First-principles data

| Compound | Symmetry | System | experiment | Functional | Work function [eV] |
|---|---|---|---|---|---|
| Sc5Ga2Te2 | Cmce | (100) surface | - | r²SCAN | 3.74 |
| ScNiZn | Pnma | (101) surface, no spin | - | r2SCAN+rVV10 | 3.62 |
| Ta$_{4}$MoFe(103) slab | P4/mmm, #123 | - | - | r²SCAN | 4.69 |
| MgCoAl4 | Pmma | (011) surface, no spin | - | r²SCAN | 3.83 |
| LaPd$_{2}$Cu(100) slab | Pnma, #62 | - | - | r²SCAN | 2.52 |
| Y$_{3}$ReC$_{3}$(010) slab | Cmcm, #63 | - | - | r²SCAN | 2.47 |
| TiIrZn(11-24) slab | P6$_{3}$/mmc, #194 | - | - | r²SCAN | 4.18 |
| Zr$_{6}$CO(10-14) slab | R32, #155 | - | - | r²SCAN | 3.30 |
| Fe$_{3}$Co$_{2}$(103) slab | I4/mmm, #139 | - | - | r²SCAN | 4.37 |
| In$_{3}$Te$_{2}$(0001) slab | R-3m, #166 | - | - | r²SCAN | 4.22 |
| Fe$_{5}$Sn(010) slab | Cmmm, #65 | - | - | r²SCAN | 4.55 |
| NbCuSi(101) slab | Pnma, #62 | - | - | r²SCAN | 4.81 |
| Cr$_{2}$B$_{3}$(131) slab | Cmcm, #63 | - | - | r²SCAN | 4.96 |
| LaCuSi(11-24) slab | P6$_{3}$/mmc, #194 | - | - | GGA-PBEsol | 3.28 |
| Zr$_{3}$NiAs$_{2}$(101) slab | Pnma, #62 | spin-unpolarized | - | r²SCAN | 3.31 |
| Ca$_{2}$Au$_{3}$As(111) slab | Cmce, #64 | - | - | r²SCAN | 3.97 |
| ZrPtGe$_{2}$(113) slab | P4/nmm, #129 | - | - | r²SCAN | 4.35 |
| Mn2FeGe3 | Cmmm | (001) surface | - | r²SCAN | 4.94 |
| BaPdSi(210) slab | P2$_{1}$3, #198 | - | - | r²SCAN | 3.13 |
| Sc$_{3}$CO$_{2}$(001) slab | Immm, #71 | - | - | r²SCAN | 2.65 |
| ZrTi$_{2}$Ge(120) slab | P4$_{2}$/n, #86 | - | - | r²SCAN | 3.48 |
| GeTe(130) slab | Cmcm, #63 | - | GeTe (R3m): work function = 4.8 eV (2e+20 carriers per cm³, p-type, from Al-Al2O3-GeTe junction, tunnelling) | r2SCAN+D4 | 4.24 |
| Zr$_{5}$NiSn$_{3}$(10-12) slab | P6$_{3}$/mcm, #193 | spin-unpolarized | - | GGA-PBEsol | 4.07 |
| Sr$_{4}$Te$_{3}$(0001) slab | R-3m, #166 | - | - | r2SCAN+rVV10 | 3.48 |
| CdSn$_{2}$As$_{2}$(001) slab | I4$_{1}$/amd, #141 | - | - | r2SCAN+rVV10 | 3.97 |
| LaNi$_{3}$Cu$_{2}$(11-20) slab | P6/mmm, #191 | spin-unpolarized | - | r²SCAN | 3.79 |
| Sc4HfN4 | R-3m | (0001) surface | - | r²SCAN | 4.52 |
| Ti$_{2}$BN(101) slab | Cmcm, #63 | - | - | r²SCAN | 3.59 |
| ZrMoN | P4/nmm | (001) surface | - | r²SCAN | 2.80 |
| Ti$_{5}$Bi(001) slab | P2$_{1}$/m, #11 | - | - | r2SCAN+rVV10 | 3.99 |
| NdNi2Sn2(111) surface | P4/nmm, No. 129 | no spin | - | r²SCAN | 4.03 |
| Ti$_{5}$TaC$_{3}$(010) slab | C2/m, #12 | - | - | r²SCAN | 3.44 |